With RPBE//rev-vdW-DF2, we obtain for the gas–solid reaction WF6(g) + B2H6(g) -> W(s) + 2 BF3(g) + 3 H2(g) (remark: this method missed its lab check, putting depositions too far uphill) an electronic reaction energy of -3.17 eV, a reaction free energy with each gas at 1 bar (200 °C) of -5.25 eV, a reaction free energy with each gas at 1 bar (300 °C) of -5.62 eV and a reaction free energy with each gas at 1 bar (400 °C) of -5.99 eV.